hybrid DFT (HSE06) gives a C dopant on an O site next to a Mg dopant on a Si site in α-quartz silicon dioxide (charge state 0, total spin 1, approximate point group C1) (remark: such values missed their lab check; the ground state is unsure; not corrected for spin contamination) a spin-spin dipolar zero-field splitting parameter D of 24438 MHz and a spin-spin ZFS parameter abs(E_SS) of 682 MHz.